Calculated properties

r2SCAN+rVV10 run on Sc-doped m-ZrO₂ (P21/c), 12.5 cat% Sc, with 3.12% compensating O vacancies, lattice-matched to the polar phase's (001) plane under +2% biaxial strain, own minimum-energy orientation, cation disorder from a single Zr₂₈Sc₄O₆₂ SQS finished: Born effective charge Z* of Sc (average) = 3.91 e, Born effective charge Z* of Zr (average) = 5.23 e, Born effective charge Z* of O (average) = -2.61 e